Compound & Symmetry & Method & Volume [A^3/atom] \\
\hline
tetragonal Al$_6$Ni$_4$RhIr & I4mm & HSEsol & 12.1 \\